Computed values

* AsGa3N4 [Pmm2, No. 25]: PET-OMat-S (machine-learned potential) lowest optical phonon at the zone centre (negative if imaginary) -168.6 cm⁻¹
* thiourea (CH4N2S) [Pnma, No. 62], uniaxially strained by -1.2% along [001]: HSE06+D3 mean electron effective mass 1.36 m_e
* GeTiO3 [P4mm, No. 99], at a pressure of 16 GPa: OFR2 (remark: doubtful) mean electron effective mass 0.92 m_e
* Y4Hf3 [I4/mmm, No. 139], +1% isotropic strain within the (001) plane: DFT (r2SCAN) energy relative to the unstrained cell 1.262 meV/atom, mean in-plane stress, positive in tension 0.647 GPa